First-principles data

(001) LaRu2Si2 surface in I4/mmm, same orientation, cut at a different position / DFT (PBE) / surface energy: 1.35 J/m²
(10-13) LiBaSb surface in P63/mmc / r²SCAN+rVV10 (remark: perhaps lowered by a distortion) / surface energy: 0.71 J/m²
(01-1) AlMo6S8 surface in P1 / r2SCAN meta-GGA / surface energy: 0.53 J/m²
BaPd2As2 in P4/mmm, (001) surface / r2SCAN meta-GGA / surface energy: 0.62 J/m²
(211) TiVRe2 surface in Fm-3m / r²SCAN+rVV10 / surface energy: 3.81 J/m²
(10-11) Ra3ScPo2S3 surface in P63/mcm / r²SCAN+rVV10 / surface energy: 0.63 J/m²
(10-17) Ba2CuO2I surface in R-3m / r²SCAN+rVV10 / surface energy: 0.50 J/m²
(101) ZrGa2Al surface in I-4m2 / r2SCAN meta-GGA / surface energy: 1.45 J/m²
LaCu2 in P6/mmm, (10-12) surface / DFT (PBE) / surface energy: 1.01 J/m²
(001) SrTa4W3As2 surface in P4/mmm / r2SCAN meta-GGA / surface energy: 0.43 J/m²
La2RuPdGe2 in Pmmn, (001) surface / r²SCAN+rVV10 / surface energy: 0.79 J/m²
(011) Cs2Cd2O3 surface in P21/m / r²SCAN+rVV10 / surface energy: 0.49 J/m²
YCuSe2 in P2/m, (001) surface / r²SCAN+rVV10 / surface energy: 0.40 J/m²
tantalum monoarsenide (TaAs) in P-6m2, (11-20) face / r²SCAN+rVV10 / surface energy: 2.41 J/m²
KLa2Th2Ni4 in Immm, (010) surface, no spin / r²SCAN+rVV10 / surface energy: 0.30 J/m²
(10-11) ScRuGe surface in P-62m / r2SCAN meta-GGA / surface energy: 1.97 J/m²
(0001) La2Os2Br surface in P-6m2 / r2SCAN meta-GGA / surface energy: 0.37 J/m²
(010) BaYCu4 surface in Pmma, same orientation, cut at a different position / r2SCAN meta-GGA / surface energy: 0.88 J/m²
(114) SrPd2As2 surface in I4/mmm / r2SCAN meta-GGA / surface energy: 0.75 J/m²
ScPd2Ga in Fm-3m, (331) surface / DFT (PBE) / surface energy: 1.30 J/m²
(331) La2NiCu surface in Fm-3m, non-spin-polarized / r2SCAN meta-GGA / surface energy: 0.88 J/m²
Ba2CuNiN2 in P21/c, (001) surface / r2SCAN meta-GGA / surface energy: 0.47 J/m²
protactinium carbide (PaC) in Pmmm, (010) face / r²SCAN+rVV10 / surface energy: 1.27 J/m²
Pd2Pt2SeS3 in P-4m2, (114) surface / r²SCAN+rVV10 / surface energy: 1.11 J/m²
CsInZr2O6 in P-1, (001) surface, another cut / r²SCAN+rVV10 (remark: may be polar) / surface energy: 1.26 J/m²
(110) L12 La3In surface / DFT (PBE) / surface energy: 0.91 J/m²
(210) PaPt surface in Pm-3m / DFT (PBE) (remark: perhaps lowered by a distortion) / surface energy: 1.23 J/m²
(10-12) BaAu surface in P63/mmc / DFT (PBE) / surface energy: 0.39 J/m²
(111) rock-salt yttrium(II) oxide surface / DFT (PBE) / surface energy: 0.70 J/m²
(0001) LiReIr2 surface in P-6m2 / DFT (PBE) / surface energy: 1.21 J/m²
(10-10) LaNiZn4 surface in P-6m2, non-spin-polarized / r2SCAN meta-GGA / surface energy: 1.12 J/m²
NaN3 in C2/m, (31-1) surface / r²SCAN+rVV10 / surface energy: 0.36 J/m²